Calculated properties

compound  space group  method  result
La2PtSi3  P6/mmm  DFT (r2SCAN)  orbital-resolved DOS at EF for La 5d (eV⁻¹ per La atom) 0.76; orbital-resolved DOS at EF for La 4f (eV⁻¹ per La atom) 0.085; orbital-resolved DOS at EF for Pt 5d (eV⁻¹ per Pt atom) 0.24; orbital-resolved DOS at EF for Si 3p (eV⁻¹ per Si atom) 0.25
Nb₅Ge₃B  No. 193  DFT (r2SCAN)  orbital-resolved DOS at EF for Nb 4d (eV⁻¹ per Nb atom) 0.75; orbital-resolved DOS at EF for Ge 4s (eV⁻¹ per Ge atom) 0.010; orbital-resolved DOS at EF for Ge 4p (eV⁻¹ per Ge atom) 0.10; orbital-resolved DOS at EF for B 2p (eV⁻¹ per B atom) 0.13
SrNi5B2  Immm  DFT (r2SCAN)  orbital-resolved DOS at EF for Sr 4d (eV⁻¹ per Sr atom) 0.16; orbital-resolved DOS at EF for Ni 3d (eV⁻¹ per Ni atom) 0.41; orbital-resolved DOS at EF for B 2p (eV⁻¹ per B atom) 0.23
Ti₄NbMn₅  No. 123  DFT (r2SCAN)  orbital-resolved DOS at EF for Ti 3d (eV⁻¹ per Ti atom) 0.59; orbital-resolved DOS at EF for Nb 4d (eV⁻¹ per Nb atom) 0.26; orbital-resolved DOS at EF for Mn 3d (eV⁻¹ per Mn atom) 0.70